DFT results

| Compound | Space group | Case | Functional | Remark | Result |
|---|---|---|---|---|---|
| the gas-phase ligand exchange Ru(Me-amd)2(CO)2 + Al(CH3)3 → Ru(Me-amd)(CH3)(CO)2 + Al(Me-amd)(CH3)2 | - | Me-amd: N,N'-dimethylacetamidinate | PW6B95-D3(BJ)//ωB97X-D3(BJ) | not checked against measurements | enthalpy change at 298 K from the separated reactants to the singlet activated complex of step 2 of 2 -80.9 kJ/mol |
| the gas-phase reaction ZnCl(SH) → ZnCl + SH | - | - | ωB97M-V//PBE0-D3(BJ) | not checked against measurements | reaction enthalpy for bond cleavage at 298 K 349.7 kJ/mol; Gibbs free energy change of the reaction at 298 K and 1 bar 309 kJ/mol; Gibbs free energy change of the reaction at 500 K and 1 bar 281 kJ/mol; Gibbs free energy change of the reaction at 700 K and 1 bar 252 kJ/mol |
| zinc-blende GaAs | F-43m | B on Ga's site next to interstitial H, charge +1, atom: B with 4 As at 2.14 to 2.17 Å, part of the defect | r2SCAN ΔSCF | such values missed their lab check, which had only other elements; one k-point can split like atoms by about 0.3 eV | B 1s core-level binding energy shift relative to substitutional B on the Ga site in charge state 0 0.21 eV; initial-state B 1s binding-energy shift with respect to the B_Ga defect with charge 0 0.18 eV; final-state component of the B 1s CLS (vs. B_Ga with q = 0) 0.03 eV |
| gas-phase dissociation InH2Et⁻ → InHEt⁻ + H | - | - | ωB97M-V//ωB97X-D3(BJ) | not checked against measurements | ΔE_diss(0 K) 2.17 eV |
| Ne–Pd pair (neutral atoms, isolated) | - | lowest electronic state located, positive if the negative end points away from Pd | scalar-relativistic r2SCAN | - | μ at 1.1 Å separation -2.94 D; μ at 1.2 Å separation -2.25 D; μ at 1.3 Å separation -1.64 D; μ at 1.4 Å separation -1.18 D; μ at 1.5 Å separation -0.90 D; μ at 1.6 Å separation -0.73 D |
| gas-phase reaction SiH3(NiPr2) + H2O → SiH3(OH) + HNiPr2 | - | - | PBE0-D3(BJ) | - | absolute value of the TS imaginary frequency 1053 cm⁻¹; d(O-H) of the breaking bond in the transition state 1.260 Å; d(Si-N) of the breaking bond in the transition state 1.859 Å; dTS(N-H), forming bond 1.228 Å; dTS(Si-O), forming bond 2.131 Å |
| dissociation of an isolated AlHI2 molecule into AlHI and I⁻ upon capture of a free electron | - | - | ωB97M-V//ωB97X-D3(BJ) | not checked against measurements | thermochemical threshold at 0 K 0.53 eV |
| (0001) surface of β-Si3N4 terminated by NH2 (6.0 nm⁻²) and NH (6.0 nm⁻²) | - | etch step (*N)2(*NH)TiF + H2O(g) → (*N)2TiF(OH)···*NH2 (H2O adding across the Ti-N back bond (to *NH); Ti in place of the reacting Si atom), simulation box with 1.50 nm² in-plane area | rev-vdW-DF2//r2SCAN+rVV10 | r2SCAN+rVV10 missed its lab check on barriers | E(TS) − E(adsorbed reactants) 0.72 eV; ΔETS vs. isolated reactants 0.20 eV; backward activation energy Ea,b 0.56 eV |
| polar orthorhombic (Pca21) HfO2 with Lu on 18.8% of the cation sites and compensating vacancies on 4.69% of the O sites | - | stress-free, one quasi-random Hf26Lu6O61 cell | PBEsol | not checked against measurements; the polar phase is strongly distorted; a more distorted form of the stress-free polar phase is lower | lattice constant a 5.191 Å; lattice constant b 5.066 Å; lattice constant c 5.112 Å |
| hexagonal Ti2AlN | P63/mmc, #194 | interstitial Mo (Mo_i) diffusion | RPBE on r2SCAN geometries | not checked against measurements | barrier to migration parallel to the (001) plane 0.37 eV; dissolution energy of Mo at the rate-limiting saddle point (reference: bulk molybdenum) 3.58 eV |
| COH adsorbed on Al-terminated γ-TiAl(110) | - | - | rev-vdW-DF2 | - | minimum bond length from adsorbed-species carbon to surface titanium 2.05 Å; minimum bond length from adsorbed-species carbon to surface aluminum 2.06 Å; minimum bond length from adsorbed-species oxygen to surface aluminum 2.04 Å; C–O bond length in the adsorbate 1.52 Å; O–H bond length in the adsorbate 0.98 Å |
| F adatom layer on the (111) face of platinum | - | slab area 1.29 × 10⁻¹⁴ cm² per cell | RPBE//rev-vdW-DF2 | - | average formation energy per adsorbate with respect to F2 gas, 0.8 adsorbates/nm² -1.68 eV; average formation energy per adsorbate with respect to F2 gas, 2.3 adsorbates/nm² -1.65 eV; average formation energy per adsorbate with respect to F2 gas, 4.7 adsorbates/nm² -1.56 eV; average formation energy per adsorbate with respect to F2 gas, 7.0 adsorbates/nm² -1.52 eV; average formation energy per adsorbate with respect to F2 gas, 9.3 adsorbates/nm² -1.46 eV; average formation energy per adsorbate with respect to F2 gas, 11.7 adsorbates/nm² -1.43 eV |
| amorphous SiO2 with 4.1 OH per nm² | - | reaction [C2H3O2]* + TiCl4 → Cl* + [C2H3O2]TiCl3 at a full inhibitor layer of acetic acid (bound by AcOH + OH* → C2H3O2* + H2O; 3.4 per nm²), 1.45 nm² cell, gas at 10 Pa | transition-state theory on rev-vdW-DF2//r2SCAN+rVV10 | not checked against measurements; an unconfirmed saddle; one patch of a glass that a learned potential made; the separated products may be too high; the slab has a lower form; with estimated vibrations | lg(r_net / s⁻¹) per site, competing pathways excluded, T = 150 °C -8.7; lg(r_net / s⁻¹) per site, competing pathways excluded, T = 250 °C -7.2; lg(r_net / s⁻¹) per site, competing pathways excluded, T = 350 °C -6.1 |
| S at the Σ = 9 (221)[1-10] symmetric tilt grain boundary in fcc Cu | - | substitutional solute on the Cu site, 5.21 atoms nm⁻² | PBEsol + Landauer transport | the same calculation in r2SCAN missed its lab check on pure metals' clean boundaries | additional specific resistance due to the solute 0.467 fΩ m²; specific resistance 0.712 fΩ m²; mean electron reflectivity 44.8 %; Landauer G/A 0.6289 ×10¹⁵ S/m² |
| amorphous In2O3 (a-In2O3) | - | In atom (neighbours O at 2.07, 2.07, 2.07, 2.16 and 2.19 Å; nearest metal In at 3.15 Å), pristine structure from quench run 2 | r²SCAN | not checked against measurements; a learned potential made the glass | initial-state In 1s core-level shift (CLS) from the mean In binding energy in the defect-free film -0.34 eV |
| polar orthorhombic (Pca21) HfO2 | - | (011) film at -2% biaxial strain, lowest unconstrained path found for polarization reversal in 32 formula units | PBEsol | not checked against measurements; the path passes a structure below both polar states | ferroelectric switching barrier 23.5 meV per formula unit |